Simulation summary

Crystal, Space group, Case, Method, Remark, Result
CoPd, Pmmn, "(100) surface plane, d_slab = 4.0 Å", optB88-vdW, -, density of states within about 0.2 eV of the Fermi level 1.313 states/eV per atom; spin polarisation near the Fermi level -75.31 %; largest spin moment on one atom 2.052 μB
B2 AuZn, Pm-3m, "(110) surface, 13.5 Å film", r2SCAN, -, density of states within about 0.2 eV of the Fermi level 0.290 states/eV per atom
Ag2Cu, -, "film with its surfaces parallel to the (0001) planes, ~13 Å thick ({111} of the parent cubic lattice), outermost Ag replaced by Au", PBEsol, -, density of states within about 0.2 eV of the Fermi level 0.289 states/eV per atom
Cd, I4/mmm, "(001) surface plane, d_slab = 7.2 Å", r2SCAN, -, density of states within about 0.2 eV of the Fermi level 0.418 states/eV per atom
FePt2Hg, P4/mmm, -, r2SCAN, -, density of states within about 0.2 eV of the Fermi level 0.541 states/eV per atom; mean Fermi velocity 4.723 10⁵ m/s; spin polarisation near the Fermi level -58.82 %; largest spin moment on one atom 3.466 μB
Ti2VCN2, P3m1, "(11-20) surface plane, d_slab = 7.4 Å", LDA, -, density of states within about 0.2 eV of the Fermi level 0.509 states/eV per atom
Cu3Au-type PtCu3, -, "(111) surface plane, d_slab = 4.3 Å", PBEsol, doubtful, density of states within about 0.2 eV of the Fermi level 0.480 states/eV per atom
NiFe, Pmma, "(001) surface, 8.6 Å film", PBEsol, -, density of states within about 0.2 eV of the Fermi level 0.779 states/eV per atom; spin polarisation near the Fermi level -53.71 %; largest spin moment on one atom 2.783 μB
Co3Ge2, P-6m2, "(11-20) surface, 7.7 Å film", PBE, -, density of states within about 0.2 eV of the Fermi level 1.023 states/eV per atom; spin polarisation near the Fermi level -33.72 %; largest spin moment on one atom 0.954 μB
InTe, P63/mmc, -, LDA, -, density of states within about 0.2 eV of the Fermi level 0.359 states/eV per atom
CdSnAs2, R-3m, "(11-20) surface, 8.0 Å film", PBEsol, -, density of states within about 0.2 eV of the Fermi level 0.457 states/eV per atom
Nb3V, Pmma, -, PBE, -, density of states within about 0.2 eV of the Fermi level 1.422 states/eV per atom
MnFeNi, P3m1, -, PBEsol, -, density of states within about 0.2 eV of the Fermi level 1.289 states/eV per atom; mean Fermi velocity 2.779 10⁵ m/s
YCI, C2/m, "isolated sheet, N = 2 layers", LDA, -, density of states within about 0.2 eV of the Fermi level 0.268 states/eV per atom
Heusler TiRu2Al, -, "(110) surface plane, d_slab = 4.3 Å", optB88-vdW, -, density of states within about 0.2 eV of the Fermi level 1.095 states/eV per atom
TiNiSi2, -, "film with its surfaces parallel to the (100) planes, around 8 Å in thickness, indices relative to the ordered structure's axes, outermost Ti exchanged for Nb", PBEsol, -, density of states within about 0.2 eV of the Fermi level 0.524 states/eV per atom
Pt2CuAl6, I4/mmm, "(100) surface plane, d_slab = 4.2 Å", PBE, -, density of states within about 0.2 eV of the Fermi level 0.618 states/eV per atom
HfTiNbN3, Imm2, "(010) surface plane, d_slab = 6.5 Å", vdW-DF, -, density of states within about 0.2 eV of the Fermi level 0.317 states/eV per atom
Pt2Mo-type VNi2, Immm, "(001) surface, 3.8 Å film", r2SCAN, -, density of states within about 0.2 eV of the Fermi level 1.852 states/eV per atom
ordered In0.5Ga0.5Sb, Cm, -, PBE+D4, -, density of states within about 0.2 eV of the Fermi level 0.386 states/eV per atom; mean Fermi velocity 9.247 10⁵ m/s
Mn3Ir, P63/mmc, "(10-10) surface, 8.9 Å film", WC, doubtful, density of states within about 0.2 eV of the Fermi level 1.016 states/eV per atom
ordered Hf0.5Zr0.5N, P4/mmm, "(110) surface plane, d_slab = 11.3 Å", PBEsol, -, density of states within about 0.2 eV of the Fermi level 0.314 states/eV per atom
VOCl, Pmmn, "isolated sheet, N = 2 layers", RPBE, -, density of states within about 0.2 eV of the Fermi level 0.761 states/eV per atom; spin polarisation near the Fermi level 100 %; largest spin moment on one atom 1.511 μB
TiCr2Si6, C222, "(001) surface plane, d_slab = 6.3 Å", PBE, doubtful, density of states within about 0.2 eV of the Fermi level 0.758 states/eV per atom
PdPtSi2, Pmn21, "(100) surface plane, d_slab = 3.6 Å", r2SCAN, -, density of states within about 0.2 eV of the Fermi level 0.603 states/eV per atom
CuAl3, P4/mmm, "(110) surface plane, d_slab = 9.8 Å", PBE, "doubtful: the k-mesh, or the interpolation on it, may be too coarse", density of states within about 0.2 eV of the Fermi level 0.412 states/eV per atom
CaFeCoP2, I-4m2, "(100) surface plane, d_slab = 7.6 Å", r2SCAN, doubtful, density of states within about 0.2 eV of the Fermi level 0.903 states/eV per atom
HfNi3, P63/mmc, -, PBEsol, -, density of states within about 0.2 eV of the Fermi level 0.251 states/eV per atom
Co2NiSi6, I4/mmm, "(100) surface plane, d_slab = 5.6 Å", PBE, -, density of states within about 0.2 eV of the Fermi level 0.508 states/eV per atom
RhAsI, P3m1, "sheet, 2 layers", PBE, -, density of states within about 0.2 eV of the Fermi level 0.583 states/eV per atom
zinc blende GdO, -, -, PBE, not the ground state; doubtful, density of states within about 0.2 eV of the Fermi level 1.084 states/eV per atom; spin polarisation near the Fermi level -15.84 %
1T-TiTe2, P-3m1, "isolated sheet, 1 layer thick", rev-vdW-DF2, -, density of states within about 0.2 eV of the Fermi level 0.481 states/eV per atom